Calculated properties

Calculations on GdBiF6 in Amm2 with DFT-r2SCAN yield a m*_DOS (electrons) of 26 mₑ, a CB effective density of states at room temperature of 3.4e+21 per cm³, a splitting between the lowest CB and the next like-spin CB of 0.00 eV, an opposite-spin CB edge relative to the overall CB minimum of 0.09 eV, a mh of 2.4 mₑ and an effective hole mass for density of states calculations of 4.2 mₑ.
Calculations on monoclinic copper phosphate in P21/c, #14 with DFT-r2SCAN yield a m*_DOS (electrons) of 13 mₑ, a CB effective density of states at room temperature of 1.2e+21 per cm³, a splitting between the lowest CB and the next like-spin CB of 0.05 eV, a mh of 4.5 mₑ, an effective hole mass for density of states calculations of 5.6 mₑ and a Nv at room temperature of 3.3e+20 per cm³.
Calculations on Bi2MgO5 in Pbca with DFT-r2SCAN yield a m*_DOS (electrons) of 0.45 mₑ, a CB effective density of states at room temperature of 7.5e+18 per cm³, an energy difference between the first and second conduction bands of 0.27 eV, a mh of 6.9 mₑ, an effective hole mass for density of states calculations of 7.7 mₑ and a Nv at room temperature of 5.4e+20 per cm³.
Calculations on orthorhombic SnAg2Cs2Te4 in Fmm2, #42 with r2SCAN+rVV10 yield a m*_DOS (electrons) of 0.43 mₑ, a CB effective density of states at room temperature of 7.2e+18 per cm³, an energy difference between the first and second conduction bands of 1.75 eV, a mh of 0.73 mₑ, an effective hole mass for density of states calculations of 1.2 mₑ and a Nv at room temperature of 3.1e+19 per cm³.
With r2SCAN+U, we obtain for trigonal MoNpNiO6 in P-31c, #163 a m*_DOS (electrons) of 3.8 mₑ, a CB effective density of states at room temperature of 1.8e+20 per cm³, a splitting between the lowest CB and the next like-spin CB of 0.22 eV, an opposite-spin CB edge relative to the overall CB minimum of 0.57 eV, a mh of 2.2 mₑ and an effective hole mass for density of states calculations of 3.3 mₑ.
With DFT-r2SCAN, we obtain for CsBa2Zn2F9 in R3m a m*_DOS (electrons) of 0.50 mₑ, a CB effective density of states at room temperature of 8.9e+18 per cm³, an energy difference between the first and second conduction bands of 1.49 eV, a mh of 8.4 mₑ, an effective hole mass for density of states calculations of 29 mₑ and a Nv at room temperature of 3.9e+21 per cm³.
Calculations on triclinic BaBS3 in P1, #1 with r2SCAN+rVV10 yield a m*_DOS (electrons) of 1.6 mₑ, a CB effective density of states at room temperature of 5.1e+19 per cm³, an energy difference between the first and second conduction bands of 0.43 eV, a mh of 2.0 mₑ, an effective hole mass for density of states calculations of 2.2 mₑ and a Nv at room temperature of 8.5e+19 per cm³.
With r2SCAN+U, we obtain for monoclinic Li2VO8P2 in P21/c, #14 a m*_DOS (electrons) of 21 mₑ, a CB effective density of states at room temperature of 2.4e+21 per cm³, a splitting between the lowest CB and the next like-spin CB of 0.00 eV, a mh of 19 mₑ, an effective hole mass for density of states calculations of 16 mₑ and a Nv at room temperature of 1.6e+21 per cm³.
Calculations on SrMoSbO6 in P-31c with r2SCAN+U yield a m*_DOS (electrons) of 9.7 mₑ, a CB effective density of states at room temperature of 7.6e+20 per cm³, a splitting between the lowest CB and the next like-spin CB of 0.00 eV, a mh of 5.4 mₑ, an effective hole mass for density of states calculations of 8.5 mₑ and a Nv at room temperature of 6.2e+20 per cm³.
With r2SCAN+rVV10, we obtain for Ca3Th2PuAs6 in C2/m a m*_DOS (electrons) of 8.7 mₑ, a CB effective density of states at room temperature of 6.5e+20 per cm³, a splitting between the lowest CB and the next like-spin CB of 0.03 eV, a mh of 1.0 mₑ, an effective hole mass for density of states calculations of 1.1 mₑ and a Nv at room temperature of 2.8e+19 per cm³.
Calculations on cubic PuUK2O6 in Fm-3m, #225 with DFT-r2SCAN yield a m*_DOS (electrons) of 17 mₑ, a CB effective density of states at room temperature of 1.7e+21 per cm³, a splitting between the lowest CB and the next like-spin CB of 0.07 eV, an opposite-spin CB edge relative to the overall CB minimum of 0.03 eV, a mh of 5.7 mₑ and an effective hole mass for density of states calculations of 5.8 mₑ.
With r2SCAN+rVV10, we obtain for monoclinic K3SiSe3 in C2/m, #12 a m*_DOS (electrons) of 1.5 mₑ, a CB effective density of states at room temperature of 4.6e+19 per cm³, an energy difference between the first and second conduction bands of 0.47 eV, a mh of 1.6 mₑ, an effective hole mass for density of states calculations of 3.5 mₑ and a Nv at room temperature of 1.6e+20 per cm³.
Calculations on C6H14ClNO6 in P21 with r2SCAN+rVV10 yield a m*_DOS (electrons) of 11 mₑ, a CB effective density of states at room temperature of 8.7e+20 per cm³, an energy difference between the first and second conduction bands of 0.00 eV, a mh of 22 mₑ, an effective hole mass for density of states calculations of 13 mₑ and a Nv at room temperature of 1.2e+21 per cm³.
With DFT-r2SCAN, we obtain for monoclinic scandium vanadate in P2/c, #13 a m*_DOS (electrons) of 6.6 mₑ, a CB effective density of states at room temperature of 4.3e+20 per cm³, an energy difference between the first and second conduction bands of 0.21 eV, a mh of 1.7 mₑ, an effective hole mass for density of states calculations of 2.6 mₑ and a Nv at room temperature of 1e+20 per cm³.
With r2SCAN+rVV10, we obtain for monoclinic Y2BrCl2 in C2/m, #12 a m*_DOS (electrons) of 2.8 mₑ, a CB effective density of states at room temperature of 1.2e+20 per cm³, an energy difference between the first and second conduction bands of 0.08 eV, a mh of 4.0 mₑ, an effective hole mass for density of states calculations of 7.7 mₑ and a Nv at room temperature of 5.4e+20 per cm³.
With DFT-r2SCAN, we obtain for cubic ZnCdCs2F6 in Fm-3m, #225 a m*_DOS (electrons) of 0.44 mₑ, a CB effective density of states at room temperature of 7.2e+18 per cm³, an energy difference between the first and second conduction bands of 3.77 eV, a mh of 1.3 mₑ, an effective hole mass for density of states calculations of 7.9 mₑ and a Nv at room temperature of 5.6e+20 per cm³.
With r2SCAN+rVV10, we obtain for K2PmSmTe4 in P2/m a m*_DOS (electrons) of 1.2 mₑ, a CB effective density of states at room temperature of 3.3e+19 per cm³, an energy difference between the first and second conduction bands of 0.00 eV, a mh of 0.53 mₑ, an effective hole mass for density of states calculations of 1.0 mₑ and a Nv at room temperature of 2.5e+19 per cm³.
Calculations on tetragonal TiZnNa2O4 in I-4, #82 with DFT-r2SCAN yield a m*_DOS (electrons) of 0.66 mₑ, a CB effective density of states at room temperature of 1.4e+19 per cm³, an energy difference between the first and second conduction bands of 1.10 eV, a mh of 3.7 mₑ, an effective hole mass for density of states calculations of 8.0 mₑ and a Nv at room temperature of 5.7e+20 per cm³.
With r2SCAN+rVV10, we obtain for monoclinic USc2Cs2Se6 in C2/m, #12 a m*_DOS (electrons) of 10 mₑ, a CB effective density of states at room temperature of 8.1e+20 per cm³, a splitting between the lowest CB and the next like-spin CB of 0.15 eV, a mh of 6.3 mₑ, an effective hole mass for density of states calculations of 5.1 mₑ and a Nv at room temperature of 2.9e+20 per cm³.
With r2SCAN+U, we obtain for orthorhombic cobalt metavanadate in Amm2, #38 a m*_DOS (electrons) of 3.5 mₑ, a CB effective density of states at room temperature of 1.7e+20 per cm³, a splitting between the lowest CB and the next like-spin CB of 0.07 eV, a mh of 3.4 mₑ, an effective hole mass for density of states calculations of 3.3 mₑ and a Nv at room temperature of 1.5e+20 per cm³.
Calculations on rhombohedral AlNa6F12 in R-3, #148 with DFT-r2SCAN yield a m*_DOS (electrons) of 2.2 mₑ, a CB effective density of states at room temperature of 8.2e+19 per cm³, a splitting between the lowest CB and the next like-spin CB of 0.36 eV, an effective hole mass for density of states calculations of 21 mₑ, a Nv at room temperature of 2.5e+21 per cm³ and a valence-band separation Ev1 − Ev2 within the VBM spin channel of 0.01 eV.
With DFT-r2SCAN, we obtain for hexagonal GaCa6N5 in P63/mcm, #193 a m*_DOS (electrons) of 0.39 mₑ, a CB effective density of states at room temperature of 6.1e+18 per cm³, an energy difference between the first and second conduction bands of 1.13 eV, a mh of 4.4 mₑ, an effective hole mass for density of states calculations of 5.7 mₑ and a Nv at room temperature of 3.4e+20 per cm³.
Calculations on trigonal Sc2CBr2 in P-3m1, #164 with r2SCAN+rVV10 yield a m*_DOS (electrons) of 2.1 mₑ, a CB effective density of states at room temperature of 7.9e+19 per cm³, an energy difference between the first and second conduction bands of 2.87 eV, a mh of 1.1 mₑ, an effective hole mass for density of states calculations of 2.4 mₑ and a Nv at room temperature of 9.3e+19 per cm³.
With DFT-r2SCAN, we obtain for monoclinic Mo6ZrCs8O24 in C2/m, #12 a m*_DOS (electrons) of 13 mₑ, a CB effective density of states at room temperature of 1.1e+21 per cm³, an energy difference between the first and second conduction bands of 0.01 eV, an effective hole mass for density of states calculations of 13 mₑ, a Nv at room temperature of 1.1e+21 per cm³ and a splitting of the top two valence bands of 0.06 eV.
Calculations on C30H24N4 in P-1 with r2SCAN+rVV10 yield a m*_DOS (electrons) of 12 mₑ, a CB effective density of states at room temperature of 1.1e+21 per cm³, an energy difference between the first and second conduction bands of 0.30 eV, a mh of 2.4 mₑ, an effective hole mass for density of states calculations of 3.7 mₑ and a Nv at room temperature of 1.8e+20 per cm³.
Calculations on monoclinic Rb2CsGe2Cl7 in C2/m, #12 with r2SCAN+rVV10 yield a m*_DOS (electrons) of 1.1 mₑ, a CB effective density of states at room temperature of 2.8e+19 per cm³, an energy difference between the first and second conduction bands of 0.00 eV, a mh of 0.32 mₑ, an effective hole mass for density of states calculations of 0.60 mₑ and a Nv at room temperature of 1.2e+19 per cm³.
Calculations on TlMn(CO3)2 in P-1 with r2SCAN+U yield a m*_DOS (electrons) of 15 mₑ, a CB effective density of states at room temperature of 1.4e+21 per cm³, a splitting between the lowest CB and the next like-spin CB of 2.09 eV, a mh of 6.4 mₑ, an effective hole mass for density of states calculations of 6.4 mₑ and a Nv at room temperature of 4.1e+20 per cm³.
Calculations on NaLiY2Te4 in P2/m with r2SCAN+rVV10 yield a m*_DOS (electrons) of 1.1 mₑ, a CB effective density of states at room temperature of 2.8e+19 per cm³, an energy difference between the first and second conduction bands of 0.01 eV, a mh of 0.60 mₑ, an effective hole mass for density of states calculations of 1.1 mₑ and a Nv at room temperature of 2.8e+19 per cm³.
Calculations on monoclinic UPb2Tl3S6 in C2/m, #12 with r2SCAN+rVV10 yield a m*_DOS (electrons) of 8.1 mₑ, a CB effective density of states at room temperature of 5.8e+20 per cm³, a splitting between the lowest CB and the next like-spin CB of 0.00 eV, an effective hole mass for density of states calculations of 24 mₑ, a Nv at room temperature of 2.9e+21 per cm³ and a valence-band separation Ev1 − Ev2 within the VBM spin channel of 0.25 eV.
Calculations on Zn2FeSbO6 in R3 with r2SCAN+U yield a m*_DOS (electrons) of 4.6 mₑ, a CB effective density of states at room temperature of 2.5e+20 per cm³, a splitting between the lowest CB and the next like-spin CB of 0.09 eV, a mh of 3.4 mₑ, an effective hole mass for density of states calculations of 3.9 mₑ and a Nv at room temperature of 1.9e+20 per cm³.
Calculations on rhombohedral TaKBr3Cl3 in R3m, #160 with r2SCAN+rVV10 yield a m*_DOS (electrons) of 7.3 mₑ, a CB effective density of states at room temperature of 5e+20 per cm³, an energy difference between the first and second conduction bands of 0.00 eV, a mh of 1.7 mₑ, an effective hole mass for density of states calculations of 2.0 mₑ and a Nv at room temperature of 7.2e+19 per cm³.
With DFT-r2SCAN, we obtain for monoclinic Np2LiK3O6 in C2/m, #12 a m*_DOS (electrons) of 15 mₑ, a CB effective density of states at room temperature of 1.5e+21 per cm³, a splitting between the lowest CB and the next like-spin CB of 0.00 eV, a mh of 48 mₑ, an effective hole mass for density of states calculations of 25 mₑ and a Nv at room temperature of 3.1e+21 per cm³.